Simulation summary

When Au grown on Pd(100) at 273 K with a deposition rate of 0.001 ML/s is calculated with PBE, the terrace barrier is 0.594 eV and the descent barrier is 0.502 eV. When the Rh(100) surface at 750 K under an incident Rh flux of 25 ML/s is calculated with PBE, the terrace barrier is 0.912 eV and the descent barrier is 1.21 eV.